compound, space group, functional, magnetic moment [μB/atom]
Ag2In2S3Se, C2, r2SCAN, 0.00
K2O11Ta4, R-3c, r2SCANh, 0.00